Computed values

[r²SCAN] tetragonal Hf5Si4 [P41212], As_Si (site 1 of 2), 1 out of 16: substitutional energy = -0.37 eV